IrB in P63/mmc / PBEsol / electronic DOS in a window of about ±0.4 eV centered on the Fermi energy 0.148 states/eV per atom
PbFe<sub>2</sub>P<sub>4</sub>O<sub>14</sub> in P-1, no. 2, S substituting for O (S<sub>O</sub>) (site 1 of 7), 1 in 28 / mBEEF (remark: not the ground state) / calculated maximum gap around the Fermi energy 1.359 eV / calculated energy gap between occupied and unoccupied states 1.359 eV